DFT results

When WSe2(0001) on top of BaNiO3(10-10) is calculated with r²SCAN+rVV10 with HSE06 band edges, the VBM of WSe2 relative to BaNiO3 is 0.682 eV and the CBM of WSe2 relative to BaNiO3 is -1.10 eV.